Simulation summary

Compound; Space group; Case; Method; Remark; Result
a-Al2O3 (7.2 OH/nm²); -; reaction O-H* + Ti(NMe2)4 → O-Ti(NMe2)3* + HNMe2 (Ti(NMe2)4 = tetrakis(dimethylamido)titanium), 1.11 nm² surface unit cell; rev-vdW-DF2//r2SCAN+rVV10; "not checked against measurements; one patch of a glass that a learned potential made; other bonds change too; the gaseous product is hardly bound there; the slab has a lower form"; reaction energy from the separated reactants to the adsorbed products -1.21 eV
CH3OH adsorbed on Si-terminated C54-TiSi2(111); -; -; detailed balance with unit sticking on r2SCAN+rVV10//rev-vdW-DF2; the same calculation in rev-vdW-DF2 missed its lab check on binding energies; "log10(k_des/s⁻¹) at 200 °C 11.1; log10(k_des/s⁻¹) at 300 °C 11.9; log10(k_des/s⁻¹) at 400 °C 12.5"
Si0.5Ge0.5(100)-(2×1), with one Cl on each dimer atom; -; etch step (*Ge)2(*GeCl)SiCl + HCl(g) → (*Ge)2SiCl2 + *GeHCl (HCl breaking the Si-Ge dimer bond), at the Si that starts bonded to Cl at 2.04, Ge at 2.38, Ge at 2.39 and Ge at 2.46 Å, whose 2.46 Å bond breaks, 1.22 nm² cell; r2SCAN+rVV10; one random arrangement of the alloy; "final-state length of the newly formed Si–Cl bond 2.05 angstrom; final-state length of the newly formed Ge–H bond 1.56 angstrom"
NiAl (110) surface, bare before adsorption, with 8.7 × 10¹⁴ N atoms/cm² adsorbed; -; surface unit cell of 0.92 nm²; r2SCAN+rVV10; "a rebuilt layer, which a real surface needn't reach; from a provisional projection; r2SCAN+rVV10's magnetism here may be an artefact; this coverage is unstable against its neighbours, or a lower structure was missed"; "back-bond strength as mean ICOHP before modification, Al–Ni bonds that stay intact at surface Al bonding to 2 added N -1.40 eV; mean ICOHP of remaining aluminum–nickel back bonds after the modification at surface Al attached to 2 added N -1.13 eV"
Ru5 cluster adsorbed on clean GaN(10-10); -; most favorable adsorption geometry found, cluster unreacted with the surface; r2SCAN+rVV10; "this method missed its lab check; a larger cell may hold a lower, longer shape"; "energy per atom to break the cluster up completely into isolated adatoms on the surface 1.57 eV; ΔE for detaching one adatom to infinite separation on the surface 2.33 eV; excess energy per atom relative to the bulk metal 2.11 eV; per-atom atomisation energy of the adsorbed cluster into gas-phase atoms, leaving the clean slab 4.56 eV; energy cost of dividing into two surface-bound clusters with 3 and 2 atoms 2.18 eV"
NH* on the N-terminated ε-TaN(10-11) surface; -; -; RPBE//rev-vdW-DF2; the same calculation in rev-vdW-DF2 missed its lab check; formation energy with NH3(g) and H2(g) as reference states -1.20 eV
gas-phase bond cleavage in SiBrI3⁻ yielding SiI3 + Br⁻; -; -; ωB97M-V//ωB97X-D3(BJ); not checked against measurements; energy of dissociation at 0 K 2.05 eV
diffusion of the Si vacancy along the coincidence interface of Pnma NiSi(010) with two sheets of graphene; -; commensurate 4:21 surface cells, θ = 12.6°, ε(graphene) = 2.4%, 1%; RPBE+D4; "the same calculation in r2SCAN missed its lab check; an idealized interface"; "migration barrier E_m, [100] direction 1.44 eV; migration barrier E_m, [00-1] direction 1.44 eV"
InF3(01-12); -; ligand transfer F* + Sn(acac)2 → acac* + SnF(acac), which hands acac to a top In atom (originally bonded to 6 F), surface unit cell of 1.17 nm²; HSE06-D3(BJ)//r2SCAN+rVV10; "not checked against measurements; crowded by its periodic images"; energy of adsorption before the reaction step (negative if bound) -1.75 eV
HfO2:Mg (Pca2₁, 3.12% cation-site substitution, 1.56% of O sites vacant for charge balance); -; stress-free, one Hf31MgO63 SQS, monodomain, 1 = long axis, 3 = polarization direction with fluorite as the nonpolar reference; r2SCAN+rVV10; -; "clamped-ion piezoelectric stress constant e33 0.58 C m⁻²; e33 (internal-strain contribution) -1.84 C m⁻²; unrelaxed-ion elastic constant C33 448 GPa"
GaAs(110) (clean surface); -; "surface As atom (bonded to 3 Ga, and to Si of the adsorbate; 0.4 Å below the adsorbate-free surface's top heavy atom) beside reacted SiCl4 (split into Cl3Si (on As) and Cl (on Ga)), adsorbate coverage of 0.74 per nm²"; HSE06 ΔSCF on r2SCAN+rVV10 geometries; "its lab check passed, but had no case like this; other products may be lower"; binding energy offset of the arsenic 3d5/2 photoemission peak from the substrate's own peak 0.67 eV
Ni3Al; Pm-3m; interstitial fluorine diffusion, rate-limiting transition state for 3D diffusion, F with 2 Al and 4 Ni neighbors; r²SCAN; run without spin, though r2SCAN would give the crystal moments; "energy ħω of the lower of the two F modes transverse to the diffusion path (frozen lattice) 37 meV; ħω of F (stiffer of two modes perpendicular to the path, fixed host) 37 meV"
single W atom on freestanding 1T-TiS2 monolayer with two S vacancies at nearest sites on opposite faces; -; -; HSE06+rVV10 on r2SCAN+rVV10 geometries; "the same calculation in r2SCAN+rVV10 missed its lab check; the empty opening is metastable; a lower state that displaces an atom of the sheet isn't counted"; "binding energy at the global-minimum site with respect to the free atom, positive if bound 5.54 eV; energy relative to an adatom on the pristine sheet at its deepest site -0.27 eV"
reaction Ru(PhEt)(chd)* → Ru(cyclo[C(CHCH3)CHCHCHCHCH])(chd)* + H* on Ru(0001) precovered with 7.5 NH per nm²; -; 1.59 nm² cell, PhEt: ethylbenzene, chd: 1,3-cyclohexadiene; harmonic transition-state theory on RPBE//rev-vdW-DF2; "any barrier to entering the layer is left out; may be too fast, as any rise to the separated fragments isn't counted"; common logarithm of the reaction probability per surface collision from the gas phase at 300 °C, layer blocking not included -26.6
ligand redistribution TiI4(g) + Si2H6(g) → TiHI3(g) + SiH3SiH2I(g); -; -; ωB97X-D3(BJ); -; "ΔS‡(298 K, 1 bar) relative to separated reactants on the singlet surface -161.1 J/(mol K); vibrational zero-point component of Δ‡H on the singlet PES referenced to the separated reactants 6.3 kJ mol⁻¹"
α-cristobalite SiO2(101) with 4.9 single silanols per nm²; -; "C atom (bonded to 3 H and C; 2.3 Å above the adsorbate-free surface's top heavy atom) of intact adsorbed InEt3, coverage 0.61 per nm²"; PBEsol ΔSCF on r2SCAN+rVV10 geometries; its lab check passed, but had no case like this; carbon 1s ionisation energy referred to the adsorbate-free surface's vacuum level after calibration against a single measured line 289.97 eV